DFT results

AlClBr$_2$ (P1) / vdW-DF3-opt1 / formation energy -1.53 eV atom⁻¹
IrAgCu$_2$ (P4/mmm) / HISS / volume per atom 13.8 Å^3/atom
CsNa$_2$SbSe$_2$S$_2$ (Fmm2) / GGA-PBEsol / static relative permittivity 8.5
SbGa$_3$Se$_4$Te$_2$ (Cm) / r²SCAN / volume per atom 30.0 Å^3/atom
PdPtAgGa (I4/mmm), +2% biaxial strain in the (001) plane, other dimensions held / GGA-PBEsol / theoretical band gap 0.00 eV
ordered Sn$_{0.25}$Ge$_{0.75}$Se (Pm) / TASK / electron band mass 0.25 m_0
ordered In$_{0.2}$Al$_{0.8}$Sb (Imm2) / GGA-PBEsol (remark: doubtful) / static relative permittivity 14.3
RbO$_2$Cl (Cmcm), on the lattice of CsO2Cl / r²SCAN (remark: doubtful: two programs disagree under PBEsol) / static relative permittivity 9.1
scheelite-type strontium molybdate(VI) / r²SCAN / highest zone-center phonon frequency of the computed cell 902.4 cm⁻¹
ordered Hf$_{0.5}$Zr$_{0.5}$S$_{0.75}$Se$_{1.25}$ (P3m1), +3% biaxial strain in the (0001) plane / rVV10 (remark: without LO-TO splitting) / top zone-centre optical mode 285 cm⁻¹
Li$_2$CdTi$_6$C$_3$ (Cm) / HSE / theoretical band gap 0.00 eV
V3Ag (Pm-3n) / r²SCAN (remark: doubtful) / minimum optical phonon frequency ω$_{min}$ at the Γ point (imaginary modes negative) 112.0 cm⁻¹
Cd3Zn5S5Se3 (P3m1) / r²SCAN0 / theoretical smallest direct gap 3.130 eV
Sr3Sc2O5S (P4/mmm), +1.5% biaxial strain in the (001) plane / HSE / theoretical smallest direct gap 4.620 eV
Sc3Pd2Ni (P4/mmm), -3% uniaxial strain along [110] / GGA-PBEsol / minimum optical phonon frequency ω$_{min}$ at the Γ point (imaginary modes negative) 74.32 cm⁻¹
KCuCl$_2$ (R$\bar{3}$m), -1% biaxial strain in the (0001) plane / GGA-PBEsol (remark: without LO-TO splitting) / top zone-centre optical mode 423 cm⁻¹
YMgNS (R-3m) / rVV10 / m$_h$* (harmonic average over directions) 1.116 m_0
Bi3SbSSeTe4 (Cm) / r²SCAN+D3(BJ) / volume per atom 31.8 Å^3/atom
Cu$_2$ZnSnS$_4$ (copper zinc tin sulfide) (I$\bar{4}$) / r²SCAN / lattice parameter along the a axis 5.414 Å / c lattice constant 10.82 Å / density ρ 4.601 g/cc / mean NN distance 2.322 Å / smallest first-neighbour distance of tin 2.439 Å / distance from tin to the furthest atom in its first coordination sphere 2.439 Å [measured: a = 5.427, c = 10.854 Å (kesterite), density = 4.56 g/cm³ (kesterite)]
Ti$_2$TaMo$_3$ (P4mm) / GGA-PBEsol / D(E) averaged from about 0.2 eV below to about 0.2 eV above E$_F$ 1.127 states/eV per atom / ħω_p (directional average) 5.661 eV / free-carrier plasma energy in the ab plane 6.421 eV / intraband plasma energy for polarisation parallel to the c axis 3.697 eV / direction-averaged ρλ 6.883 10⁻¹⁶ Ω m² / in-plane ρλ product 5.394 10⁻¹⁶ Ω m²
Sc$_2$YAlN$_4$ (P3m1) / LDA+SOC (remark: without LO-TO splitting) / top zone-centre optical mode 678 cm⁻¹
BaLaAgS$_3$ (Cmcm) / SevenNet-l3i5 (machine-learned potential) / G$_{Hill}$ 15.89 GPa / Hill Young's modulus E$_H$ 42.67 GPa / ν$_H$ 0.343 / polycrystalline P-wave velocity 3.657 km s⁻¹ / shear sound speed (polycrystalline) 1.788 km s⁻¹ / Debye temperature from elastic constants 199.9 K
ZnPt$_2$In (Pmm2), +0.5% biaxial strain in the (010) plane / MACE-MPA-0 (machine-learned potential) / strain energy per atom 0.456 meV per atom / ⟨σ$_∥$⟩ (tension positive) 0.870 GPa
ordered Sn$_{0.125}$Si$_{0.875}$ (Pm) / GGA-PBEsol / ⟨d$_{NN}$⟩ (Sn site, 4-fold coordination) 2.536 Å